Calculated properties

crystal, symmetry, case, functional, remark, result, lab value
ZrMoN2, P-6m2, "(11-20) surface, 8.9 Å film", PET-MAD-S 1.6 (machine-learned potential), -, surface energy 1.73 J/m², -
NbWSi₄, "P1̄, No. 2", -, r2SCAN, -, lattice constant a 3.240 Å; lattice constant b 4.602 Å; lattice constant c 6.493 Å; density 7.693 g/cm³; mean distance to the nearest neighbour 2.635 Å; mean distance from Nb to its 10 nearest neighbours 2.666 Å, -
In₃GaN₄, "P3m1, No. 156", "Vac_{N}⁰ (site 2 of 4), 32-atom supercell, referenced to the pure elements", MACE-MPA-0+D3(BJ) (machine-learned potential), -, defect formation energy 1.24 eV, -
AlB2-type NbB2, P6/mmm, "neutral B interstitial, 24-atom cell, Nb-rich", SCAN, doubtful: it includes the strain energy of another functional's geometry, defect formation energy 7.19 eV, -
Nb₆AlSb, "Pm3̄, No. 200", "Nb_{Sb}⁰, 32-atom supercell, referenced to the pure elements", PBE, -, defect formation energy 0.68 eV, -
La2YAlO6, P21, -, r2SCAN, -, energy of formation -3.73 eV per atom, -
Ga₅AlSb₆, "Cm, No. 8", -, r2SCAN, doubtful: it includes the strain energy of another functional's geometry, energy of formation -0.23 eV per atom, -
B₂NP, "R3m, No. 160", -, LDA, -, calculated smallest direct gap 1.539 eV, -
Pd₂Au₃Ag (100), "C2/m, No. 12", film thickness 9.3 Å, r2SCAN, -, calculated band gap 0.00 eV, -
TaNbSi (112̄0), "P3m1, No. 156", film thickness 8.4 Å, PBE, -, work function 4.18 eV, -
β-NaFeO2-type MgSiN₂, -, "Al_{Si}, with 25% aluminum", PBE+D3, -, net spin moment of the cell 0.935 μB; largest spin moment on one atom 0.184 μB, -
InNbP₂Br₂, "Pm, No. 6", "2D form, thickness 1 layer", HSE06@PBE, -, electron affinity 5.15 eV, -
Si, -, -, HSE06@PBE, -, calculated widest gap near the Fermi level 1.149 eV; calculated gap between filled and empty levels 1.149 eV, band gap 1.11 eV (cubic)
Pt3S2Se4, P3m1, "neutral S vacancy (site 1 of 2), 36-atom cell, from the pure elements", optB88-vdW, -, defect formation energy 2.15 eV, -
L10 NiPt, P4/mmm, -, r2SCAN, doubtful: it includes the strain energy of another functional's geometry, energy of mixing from Ni and Pt in the Fm-3m structure -135.5 meV/atom, -
NiZnInSb (112̄0), "P3m1, No. 156", film thickness 8.5 Å, PBE, -, work function 4.40 eV, -